PET-OMat-S (machine-learned potential) predicts that GeSi4C5 [P3m1] has a polycrystalline shear modulus in the Voigt-Reuss-Hill approximation of 174.4 GPa, a Young's modulus (Voigt–Reuss–Hill average) of 405.5 GPa, an elastic stiffness constant C11 of 460.6 GPa, an elastic stiffness constant C12 of 91.77 GPa, an elastic stiffness constant C13 of 48.97 GPa and an elastic stiffness constant C33 of 503.4 GPa.